DFT results

crystal; space group; method; volume-normalised absorption cross-section of a small spherical particle in water over 400–700 nm [μm²/μm³]; volume-normalised absorption cross-section of a small spherical particle in water over 700–1350 nm [μm²/μm³]
scandium zirconium niobium oxide Sc2ZrNbO; P4/mmm; r2SCAN; 16; 5.4